Simulation summary

An O atom (bonded to 1 In and 3 Zn; 2.65 Å from the defect) at an O vacancy holding one H (charge +1; as H on metal; the missing O was bonded to 1 In and 3 Zn; nearest metals Zn at 1.9 Å, Zn at 2.0 Å, In at 2.0 Å, Zn at 2.8 Å and Zn at 3.3 Å) in InGaZnO4 with an amorphous structure was studied in HSE06 on r²SCAN geometries (remark: such values missed their lab check; a learned potential made the glass; includes a lasting rearrangement of the glass; the sign means little, as η is near 1), where its nuclear quadrupole coupling constant C_Q of ¹⁷O equals -1.57 MHz.
Within DFT-r2SCAN, an O atom (bonded to 1 In and 3 Zn at 1.89 to 2.22 Å) in amorphous In-Ga-Zn oxide (In:Ga:Zn = 1:3:6) (defect-free, quenched sample 3) (remark: such values missed their lab check; a learned potential made the glass) is found to have a nuclear quadrupole coupling constant C_Q of ¹⁷O of 1.91 MHz and a quadrupolar asymmetry parameter η_Q of 0.41.
An O atom (neighbours Ga at 1.78 Å (which has 4 O), Ga at 1.79 Å (4 O); 2.95 Å from the defect) at an O vacancy holding one H (charge -1; as H on metal; the missing O was bonded to 3 Ga; nearest metals Ga at 1.5 Å, Ga at 1.6 Å, Ga at 2.1 Å, Ga at 2.7 Å and Ga at 3.4 Å) in amorphous In-Ga-Zn oxide (In:Ga:Zn = 1:4:1) was studied in HSE06 on r²SCAN geometries (remark: such values missed their lab check; a learned potential made the glass; metals trap two of the electrons, and in HSE06 such forms are almost never as stable as charge +1), where its nuclear quadrupole coupling constant C_Q of ¹⁷O equals -7.01 MHz and its quadrupolar asymmetry parameter η_Q equals 0.23.
An O atom (bonded to 1 In, 1 Ga and 1 Zn; 2.77 Å from the defect) at an O vacancy holding two H (charge +2; as one H on metal and a hydroxyl; the missing O was bonded to 2 Ga and 1 Zn; nearest metals Ga at 1.7 Å, Zn at 1.9 Å, Ga at 2.5 Å, Ga at 3.1 Å and In at 3.5 Å) in a-InGaZnO (In:Ga:Zn = 1:3:2) was studied in LAK on r²SCAN geometries (remark: such values missed their lab check; a learned potential made the glass), where its nuclear quadrupole coupling constant C_Q of ¹⁷O equals 3.45 MHz.
Within LAK on r²SCAN geometries, an O atom (bonded to 3 Ga at 1.84 to 1.94 Å) (the lower in coupling of 2 such) in Ga2O3 with an amorphous structure (undefected host, quenched structure no. 4) (remark: such values missed their lab check; a learned potential made the glass) is found to have a nuclear quadrupole coupling constant C_Q of ¹⁷O of 5.34 MHz.
An O atom (bonded to 3 In and 1 Zn; 3.05 Å from the defect) at an O vacancy holding one H (charge -1; as H on metal; the missing O was bonded to 3 In and 1 Ga; nearest metals In at 1.6 Å, In at 1.7 Å, In at 2.5 Å, In at 3.3 Å and In at 3.4 Å) in a-InGaZnO (In:Ga:Zn = 4:1:1) was studied in DFT-r2SCAN (remark: such values missed their lab check; a learned potential made the glass; it may ionize in a larger cell; metals trap two of the electrons, and in HSE06 such forms are almost never as stable as charge +1), where its nuclear quadrupole coupling constant C_Q of ¹⁷O equals -2.40 MHz and its quadrupolar asymmetry parameter η_Q equals 0.63.
An O atom (bonded to 3 In and 1 Ga at 1.99 to 2.21 Å) in a-InGaZnO (In:Ga:Zn = 4:2:3) (undefected host, quenched structure no. 4) was studied in r²SCAN with semicore states (remark: such values missed their lab check; a learned potential made the glass), where its nuclear quadrupole coupling constant C_Q of ¹⁷O equals 2.01 MHz.
Within DFT-r2SCAN, an O atom (bonded to 3 In; 3.40 Å from the defect) at interstitial H (charge -1; as H on metal; nearest metals In at 1.8 Å, Ga at 1.8 Å, In at 3.1 Å, Ga at 3.1 Å and In at 3.4 Å) in amorphous In-Ga-Zn oxide (In:Ga:Zn = 3:1:1) (remark: such values missed their lab check; a learned potential made the glass; usually not the lowest form at this charge) is found to have a nuclear quadrupole coupling constant C_Q of ¹⁷O of 5.60 MHz and a quadrupolar asymmetry parameter η_Q of 0.56.
An O atom (bonded to 2 In and 1 Zn; 3.33 Å from the defect) at an O vacancy (charge 0; the missing O was bonded to 4 In; nearest metals In at 1.9 Å, In at 2.2 Å, In at 2.6 Å, In at 2.7 Å and Zn at 3.2 Å) in amorphous In-Ga-Zn oxide (In:Ga:Zn = 2:1:1) was studied in DFT-r2SCAN (remark: such values missed their lab check; a learned potential made the glass), where its nuclear quadrupole coupling constant C_Q of ¹⁷O equals 2.84 MHz and its quadrupolar asymmetry parameter η_Q equals 0.63.
An O atom (bonded to 1 In, 2 Ga and 1 Zn at 1.90 to 2.19 Å) in amorphous In-Ga-Zn oxide (In:Ga:Zn = 2:2:1) (defect-free, quenched sample 2) was studied in HSE06 on r²SCAN geometries (remark: such values missed their lab check; a learned potential made the glass), where its nuclear quadrupole coupling constant C_Q of ¹⁷O equals -3.82 MHz.
An O atom (bonded to 3 In and 1 Zn at 2.05 to 2.51 Å) in a-InGaZnO (In:Ga:Zn = 1:1:2) (undefected host, quenched structure no. 1) was studied in DFT-r2SCAN (remark: such values missed their lab check; a learned potential made the glass), where its nuclear quadrupole coupling constant C_Q of ¹⁷O equals 3.32 MHz and its quadrupolar asymmetry parameter η_Q equals 0.54.
An O atom (bonded to 1 In and 2 Ga; 3.95 Å from the defect) at an O vacancy holding two H (charge 0; as two H on metals; the missing O was bonded to 1 Ga and 3 Zn; nearest metals Zn at 1.7 Å, Zn at 1.9 Å, Zn at 1.9 Å, Ga at 2.4 Å and In at 3.5 Å) in a-InGaZnO (In:Ga:Zn = 1:2:1) was studied in LAK on r²SCAN geometries (remark: such values missed their lab check; a learned potential made the glass; includes a lasting rearrangement of the glass), where its nuclear quadrupole coupling constant C_Q of ¹⁷O equals 5.84 MHz.
Within HSE06 on r²SCAN geometries, an O atom (bonded to 2 Ga and 1 Zn; 3.42 Å from the defect) at interstitial H (charge -1; as a hydroxyl; nearest metals Ga at 2.4 Å, Ga at 2.6 Å, Ga at 2.6 Å, Ga at 2.8 Å and Zn at 2.8 Å) in a-GaZnO (Ga:Zn = 5:1) (remark: such values missed their lab check; a learned potential made the glass; it may ionize in a larger cell; metals trap two of the electrons, and in HSE06 such forms are almost never as stable as charge +1; includes a lasting rearrangement of the glass) is found to have a nuclear quadrupole coupling constant C_Q of ¹⁷O of 5.24 MHz.